DFT results

DFT (r2SCAN) gives hexagonal Ir4LaZn (P-6m2) (remark: metallic, and in good metals electrons carry most of the heat) a B/G of 2.43, a longitudinal sound velocity of 4.63 km s⁻¹, a speed of sound (transverse waves) of 2.38 km s⁻¹, an average sound velocity of 2.67 km s⁻¹, a T_Debye of 306 K and a minimum lattice thermal conductivity of 0.77 W m-1 K-1.
DFT (r2SCAN) predicts that tetragonal In2Pt9Zn (P4/mmm) has a number of electrons in occupied 5d states per Pt atom of 9.0, an E_F-referenced center of mass of the occupied Pt 5d partial DOS of -3.18 eV, a number of electrons in occupied 3d states per Zn atom of 10, an E_F-referenced center of mass of the occupied Zn 3d partial DOS of -7.03 eV, a number of electrons in occupied 5s states per In atom of 1.1 and an E_F-referenced center of mass of the occupied In 5s partial DOS of -6.47 eV.
r²SCAN+rVV10 gives tetragonal Ba7Bi2O2Pd (I4/mmm) an average net Bader charge per Ba atom of 1.23 e, an average net Bader charge per Pd atom of -1.92 e, an average net Bader charge per Bi atom of -1.85 e and an average net Bader charge per O atom of -1.48 e.
DFT (r2SCAN) gives tetragonal GeNb2SiY2 (P4mm) an Y 4d PDOS at E_F (states/eV/Y atom) of 0.39, a Nb 4d PDOS at E_F (states/eV/Nb atom) of 0.47, a Ge 4s PDOS at E_F (states/eV/Ge atom) of 0.004, a Ge 4p PDOS at E_F (states/eV/Ge atom) of 0.088 and a Si 3p PDOS at E_F (states/eV/Si atom) of 0.077.
DFT (r2SCAN) predicts that tetragonal Co3Hf2Y (P4/mmm) has a calculated band-gap energy of 0.00 eV.
DFT (r2SCAN) predicts that tetragonal CeFeRhSi2 (I-4m2) has a heat of formation of -0.80 eV per atom.
DFT (r2SCAN) predicts that Mg2Ag2Ga (Cmc21) has a shortest Ag–Ga bond length of 2.67 angstrom and a shortest Mg–Ag bond length of 2.71 angstrom.
DFT (r2SCAN) gives cubic CoGaMnRh (F-43m) a number of electrons in occupied 4s states per Ga atom of 1.2, an E_F-referenced center of mass of the occupied Ga 4s partial DOS of -7.46 eV, a number of electrons in occupied 4p states per Ga atom of 2.6 and an E_F-referenced center of mass of the occupied Ga 4p partial DOS of -3.80 eV.
DFT (r2SCAN) predicts that rhombohedral Ba3Cu3Si2 (R-3m) has an elastic constant C11 of 71.3 GPa, an elastic constant C12 of 27.2 GPa, an elastic constant C13 of 32.5 GPa, an elastic constant C33 of 84.9 GPa, an elastic constant C44 of 26.1 GPa and an elastic constant C14 of -16.2 GPa.
r²SCAN with spin–orbit coupling predicts that YGa2BO6 (C2/c) has a valence-band spin splitting Δ_v of 0.00 meV, a VB spin-splitting coefficient α of 0.00 eV Å, a spin splitting Δ_CB of 0.00 meV and a CB spin-splitting coefficient α of 0.00 eV Å.
DFT (r2SCAN) gives Ta2FeB2 (Cmmm) a volume-normalised absorption cross-section of a small spherical particle in water over 400–700 nm of 13 μm²/μm³ and a volume-normalised absorption cross-section of a small spherical particle in water over 700–1350 nm of 4.4 μm²/μm³.
hybrid DFT (HSE06) predicts that Rb6CdF8 (Fm-3m) has a calculated minimum direct band gap of 6.51 eV and a calculated band gap in the presence of spin-orbit coupling of 6.47 eV.
DFT (r2SCAN) gives tetragonal Mo5TaW4 (P4/mmm) a reflectivity (450 nm) of 55 %, a reflectivity (550 nm) of 54 %, a reflectivity (633 nm) of 58 % and a reflectivity (650 nm) of 59 %.
DFT (r2SCAN) gives orthorhombic GaIn2Ir2 (Immm) a B_0 of 159 GPa.
r²SCAN+U predicts that trigonal F9Mn2Rb3Zn (P-3m1) has an electron density-of-states effective mass of 0.49 m₀, an effective density of states in the conduction band at 300 K of 8.6e+18 cm^-3, a splitting between the lowest CB and the next like-spin CB of 1.49 eV, a hole effective mass m_p* of 22 m₀, a density of states effective mass of holes of 31 m₀ and an effective density of states at the valence band edge at 300 K of 4.3e+21 cm^-3.
r²SCAN+rVV10 gives triclinic C8H11N4NaO8 (P-1) an effective mass of electrons of 12.00 m₀.
DFT (r2SCAN) predicts that CaMgPtGa (C2/m) has a reflectivity (450 nm) of 56 %, a reflectivity (550 nm) of 54 %, a reflectivity (633 nm) of 61 % and a reflectivity (650 nm) of 63 %.
r²SCAN+U gives monoclinic MnO16P4Sn3 (Pm) a number of electrons in occupied 3p states per P atom of 1.1, a phosphorus 3p band centre (filled states only, valence band top at zero) of -7.14 eV, a number of electrons in occupied 2p states per O atom of 5.0 and an oxygen 2p band centre (filled states only, valence band top at zero) of -5.00 eV.
DFT (r2SCAN) predicts that triclinic As2Pd8Sn (P-1) has a Fermi-level DOS including spin-orbit effects of 0.35 per eV per atom.
DFT (r2SCAN) predicts that monoclinic Ba3PdZn (P2_1/m) has a Bader volume averaged over Ba sites of 36.8 Å3, a Bader volume averaged over Pd sites of 45.0 Å3 and a Bader volume averaged over Zn sites of 33.8 Å3.
hybrid DFT (HSE06) predicts that LiTaS3 (C2/m) has a calculated band-gap energy of 1.78 eV.
DFT (r2SCAN) predicts that monoclinic Bi6O16S2Zn (C2) has a Bader volume averaged over Bi sites of 19.4 Å3, a Bader volume averaged over Zn sites of 9.9 Å3, a Bader volume averaged over S sites of 3.5 Å3 and a Bader volume averaged over O sites of 14.3 Å3.
DFT (r2SCAN) predicts that trigonal CeMg2Rh3 (P-3m1) has a number of electrons in occupied 5d states per Ce atom of 2.8, an E_F-referenced center of mass of the occupied Ce 5d partial DOS of -3.25 eV, a number of electrons in occupied 4f states per Ce atom of 1.1, an E_F-referenced center of mass of the occupied Ce 4f partial DOS of -1.89 eV, a number of electrons in occupied 4d states per Rh atom of 8.5 and an E_F-referenced center of mass of the occupied Rh 4d partial DOS of -2.57 eV.
DFT (r2SCAN) gives trigonal Cd2OS (P3m1) a volume of 20.5 Å³ per atom.